Calculations on the gas-phase reaction NHBr2 → NHBr + Br with PBE0-D3(BJ) yield a N-Br bond length to the leaving ligand in the reactant of 1.892 Å, a total Mayer-Wiberg bond order to the leaving ligand of 0.99, a relaxed stretching force constant of the bond being broken of 241 N/m, an atoms-in-molecules (AIM) charge on the leaving ligand in the reactant of 0.14 e and a D_e to unrelaxed fragments of 184 kJ mol⁻¹.